Computed values

| compound | space group | system | theory | remark | result |
|---|---|---|---|---|---|
| BaAl4 | I4/mmm | - | PBE | - | density of states within about 0.2 eV of the Fermi energy 0.274 states/eV per atom |
| Pd (110) surface | - | film 11.0 angstroms in thickness | vdW-DF-C09 | - | density of states within about 0.2 eV of the Fermi energy 2.168 states/eV per atom |
| HfZrN₂ (110) surface | P4/mmm | film 4.5 angstroms in thickness | optB88-vdW | - | density of states within about 0.2 eV of the Fermi energy 0.503 states/eV per atom |
| rock-salt ScSe (001) surface | Fm3̄m | film 13.5 angstroms in thickness | PBEsol | - | density of states within about 0.2 eV of the Fermi energy 0.585 states/eV per atom |
| AuCuGe₂ (101̄0) surface | P3̄m1 | film 3.4 angstroms in thickness | PBE | doubtful | density of states within about 0.2 eV of the Fermi energy 0.466 states/eV per atom |
| Hf₂Zr₂N₃ (112̄0) surface | R3m | film 6.4 angstroms in thickness | PBE | - | density of states within about 0.2 eV of the Fermi energy 0.651 states/eV per atom |
| W₃Ag | Pm3̄m | - | PBEsol | - | density of states within about 0.2 eV of the Fermi energy 0.555 states/eV per atom; mean carrier speed at the Fermi energy 6.307 10⁵ m/s |
| NiPt | R-3m | (11-20) surface, 5.4 Å film | PBEsol | - | density of states within about 0.2 eV of the Fermi energy 1.828 states/eV per atom; DOS spin polarization near EF -68.31 %; largest atomic spin magnetic moment 0.904 Bohr magnetons |
| InSb | - | (010) film, about 9 Å thick, with As for the outermost Sb | PBE | doubtful | density of states within about 0.2 eV of the Fermi energy 0.497 states/eV per atom |
| Si₃C (112̄0) surface | R3m | film 13.2 angstroms in thickness | r2SCAN | - | density of states within about 0.2 eV of the Fermi energy 0.205 states/eV per atom |
| NbWO₄ | Cmmm | - | r2SCAN | - | density of states within about 0.2 eV of the Fermi energy 0.495 states/eV per atom |
| LaAu | Cmcm | - | r2SCAN | - | density of states within about 0.2 eV of the Fermi energy 0.637 states/eV per atom; mean carrier speed at the Fermi energy 4.933 10⁵ m/s |
| PbBi (001) surface | Fm3̄m | film 16.0 angstroms in thickness | PBEsol | - | density of states within about 0.2 eV of the Fermi energy 0.739 states/eV per atom |
| Pd₃B (001) surface | Pnma | film 4.8 angstroms in thickness | PBEsol | - | density of states within about 0.2 eV of the Fermi energy 0.370 states/eV per atom |
| B2 YAu (110) surface | - | film 5.1 angstroms in thickness | PBE | - | density of states within about 0.2 eV of the Fermi energy 0.964 states/eV per atom |
| TaWSi₄ (010) surface | Cmmm | film 15.9 angstroms in thickness | PW91 | - | density of states within about 0.2 eV of the Fermi energy 0.341 states/eV per atom |